First-principles data

Task: estimate the PBEsol on HSE06 geometries result for As on Ge's site in rutile GeO2 in P42/mnm (charge 0, spin 1/2, about D2h symmetry, nucleus: Ge with 6 O at 1.88 to 1.91 Å, 3.45 Å from the atom with the most spin, mean of 4 alike) (remark: this charge is never the stable one; the isotropic part lacks core polarization).
Answer: isotropic ⁷³Ge hyperfine coupling a -24.4 MHz and axial ⁷³Ge hyperfine coupling b (A∥ = a + 2b) -0.21 MHz

Task: estimate the ωB97X-D3(BJ) result for the gas-phase ligand exchange via proton transfer Ta(CH3)3Cl2 + CH3C(O)OH → Ta(CH3C(O)O)(CH3)2Cl2 + CH4.
Answer: Ta-C distance (reacting bond in the first reactant) 2.14 Å, Ta-C Mayer bond order (reacting bond in the first reactant) 1.10, Hirshfeld charge on the Ta in the first reactant 0.68 e, H-O distance (reacting bond in the second reactant) 0.97 Å and H-O Mayer bond order (reacting bond in the second reactant) 0.95

Task: estimate the r2SCAN+rVV10 result for OH on non-hydrogen-terminated diamond(100)(2×1) with symmetric dimer rows (intact molecule, surface coverage 0.99 nm^-2).
Answer: deformation energy of the surface 0.43 eV, deformation energy of the adsorbate 0.00 eV, nonlocal dispersion term of the adsorption energy -0.12 eV, zero-point energy change on adsorption 0.18 eV and highest harmonic wavenumber of the adsorbate 3741 cm-1

Task: estimate the DD-r2SCAN result for the V_N defect in c-boron nitride (spin magnetic moments of 0 and 1 μB in charge states +3 and +2, respectively) (remark: such barriers missed their lab check, and real ones can be far lower).
Answer: classical capture barrier from the configuration-coordinate curves (hole capture at charge +2) 0.00 eV and Marcus capture barrier (hole capture at charge +2) 0.00 eV

Task: estimate the ωB97X-D3(BJ) result for the gas-phase protolysis Mo(CH2CHCH2)Cp(CO)2 + HBr → MoCpBr(CO)2 + CH3CHCH2.
Answer: reaction entropy at 298 K and 1 bar 56.3 J/(mol K) and zero-point contribution to the reaction enthalpy 5.4 kJ/mol

Task: estimate the r2SCAN+rVV10 result for the band of the O-C stretch of CH3 bonded to O (mixed with the Hf-O stretch of O bonded to C and Hf; the highest in wavenumber of 3 such; one mode per cell) at the reacting site before the step O-Hf(OMe)3* + H2S → O-Hf(OMe)2(SH)* + MeOH (earlier: Hf(OMe)4 monomer binds at O-H and loses OMe as MeOH) on α-cristobalite SiO2(101) with a single-silanol density of 4.9 nm⁻² (cell area 1.6 nm²) (remark: not checked against measurements).
Answer: infrared intensity (per cell, field normal to the surface) 160 km/mol

Task: estimate the CCSD(T)//ωB97X-D3(BJ) result for the gas-phase protolysis SnClI3 + HI → SnI4 + HCl.
Answer: reaction enthalpy at 298 K -24.8 kJ/mol

Task: estimate the r2SCAN meta-GGA result for S on O's site next to a vacancy of O in monoclinic HfO2 in P21/c (on the O site with 3 Hf neighbours at a mean 2.08 Å and the O site with 3 Hf neighbours at a mean 2.08 Å, net spin 1 μB at charge -1 and 0 μB at charge -2) (remark: it has rearranged away from the named sites; one charge is never the lowest (negative U); the host also self-traps holes; such energies were too low in their lab check).
Answer: vertical emission energy if radiative (hole capture at charge -2) 3.84 eV

Task: estimate the PBEsol on r2SCAN geometries result for dissolved K in NbSi2 in P6222 (rich limits set by the pure elements or spontaneous vacancies, ignoring other compounds) (remark: the same calculation in r2SCAN missed its lab check).
Answer: equilibrium activation energy of diffusion by Si vacancies, from its most stable site (Nb-rich) 2.08 eV and equilibrium activation energy of diffusion by Si vacancies, from its most stable site (Si-rich) 4.50 eV

Q: What does HSE06 hybrid DFT give for the Fe_Bi defect in rhombohedral dibismuth triselenide in No. 166 (each chemical potential set to the energy per atom of the pure element) (remark: a hybrid suits this metal reservoir poorly; not checked against measurements)?
A: The formation energy with Fermi level in mid gap is -0.12 eV, the most stable charge with Fermi level in mid gap is -1 e, the formation energy with Fermi level at valence band top (charge 0) is 0.06 eV and the formation energy with Fermi level at valence band top (charge -1) is 0.30 eV.

Q: What does r2SCAN meta-GGA give for Fe at the coincidence interface of Cu(111) with bcc Ta(110) (one solute atom per 0.78 nm², matched at 14:10 surface cells, rotated by 10.2°, Ta strained by 3.1% and -2.7%) (remark: this method missed its lab check; an idealized interface, with no sites tried inside the Ta; the conductor would break within itself first)?
A: The Rice-Wang change in the work of separation per solute atom (negative if embrittling) (solute on the Ta fracture surface) is 0.18 eV and the change in the work of separation per area (solute on the Ta fracture surface) is 0.04 J/m².

Task: estimate the r2SCAN meta-GGA result for an In atom (bonded to 4 O; 3.70 Å from the defect) at an O vacancy (charge +2; the missing O was bonded to 2 In and 2 Zn; nearest metals Zn at 2.2 Å, In at 2.5 Å, Zn at 2.6 Å, In at 2.7 Å and Zn at 3.6 Å) in amorphous 3:1:1 indium-gallium-zinc oxide (remark: such values missed their lab check, which had only other elements; a learned potential made the glass).
Answer: quadrupole coupling C_Q of ¹¹⁵In -144 MHz and field-gradient asymmetry η 0.68